compound & case & functional & mean Ca-N bond length [Å] & shortest intermolecular H-H contact [Å] & shortest intermolecular C-H contact [Å] & shortest intermolecular C-C contact [Å] \\
\hline
solid Ca(C9H18N)2(tmeda) (C9H18N has SMILES CC1(C)CCCC(C)(C)[N-]1) & molecular solid crystallizing in C2/c, primitive cell containing 2 formula units & rev-vdW-DF2 & 2.461 & 2.23 & 2.83 & 3.84 \\